Simulation summary

Q: What does r2SCAN+rVV10 give for BiSbF [P-1]?
A: The atomic volume is 25 Å³/atom.

Q: What does r2SCAN give for Sc10Ti13N27 [C2/m]?
A: The B<sub>0</sub> is 192 GPa.

Task: estimate the r2SCAN result for the (101) surface of Co2Be [I4/mcm].
Answer: electron work function 4.4 eV

Task: estimate the r2SCAN result for BaIrTe3 [Pnma].
Answer: ρ<sub>calc</sub> 7.72 g/cc, energy relative to the most stable decomposition products 144 meV atom⁻¹, cohesion energy 4.11 eV atom⁻¹ and DOS at the Fermi level 0.59 per eV per atom